First-principles data

TiTa2Nb2B6 in Cmmm by r2SCAN => number of 2p electrons per boron atom in filled states 2.5, occupied B 2p band centre relative to EF -4.88 eV
CuMn5Br12 in C2/m by r²SCAN+U+rVV10 => mh* (∥ b) 3.5 m0, hole mass 5° off the a-axis 6.4 m0, mh at 5° to the (001) plane normal 15 m0
Ag3LaP2S8 in C2/c, #15 by r2SCAN => stiffness coefficient c46 -6.2 GPa
IrMgPdZn in F-43m, #216 by r2SCAN => R(450 nm) 58 %, R(550 nm) 59 %, R(633 nm) 60 %, R(650 nm) 60 %
Cu5Pd6Zr in Cmmm, #65 by r2SCAN => Fermi-level DOS projected onto Zr 4d orbitals (per eV per Zr atom) 0.49, Fermi-level DOS projected onto Pd 4d orbitals (per eV per Pd atom) 0.18, Fermi-level DOS projected onto Cu 3d orbitals (per eV per Cu atom) 0.14
La2NiPt in Amm2, #38 by r2SCAN => imaginary part of the interband dielectric function at 0.5 eV 38, imaginary part of the interband dielectric function at 0.75 eV 22, imaginary part of the interband dielectric function at 1 eV 14, imaginary part of the interband dielectric function at 1.25 eV 16, imaginary part of the interband dielectric function at 1.5 eV 22, imaginary part of the interband dielectric function at 2 eV 18
CuGa3As2Se2 in P-4m2 by GW (G0W0 from HSE06) => QP renormalization factor Z_VBM 0.76, QP renormalization factor Z_CBM 0.80
Hf2O12P2W in Pbcn, #60 by r2SCAN => number of 2p electrons per oxygen atom in filled states 4.9, occupied O 2p band center relative to the valence band maximum -2.56 eV